Simulation summary

Na₄ZnP₂ (R-3m) | PET-OMat-S (machine-learned potential) | isotropic shear modulus μ (Hill approximation): 12.98 GPa | Hill-averaged Young's modulus: 32.95 GPa | C11: 48.00 GPa | C12: 10.84 GPa | C13: 8.43 GPa | C33: 64.28 GPa
BeZn₃S₄ (P-43m) | PET-OMat-S+D3(BJ) (machine-learned potential) | isotropic shear modulus μ (Hill approximation): 39.40 GPa | Hill-averaged Young's modulus: 101.7 GPa | highest phonon frequency at q = 0 for the cell used in the calculation: 514.0 cm⁻¹ | ΔH_mix relative to ZnS (F-43m) and BeS (F-43m): 20.36 meV per atom | Poisson's ratio (Hill): 0.291 | isotropic aggregate V_P: 5.891 km s⁻¹